Stillinger-Weber (force field) run on ZnHg₃Se₂TeS in Pm, no. 6 finished: incompressibility = 57 GPa
MACE-MPA-0+D3(BJ) (machine-learned potential) run on Cd₄MgSe₃Te₂ in R3m, no. 160 finished: incompressibility = 42 GPa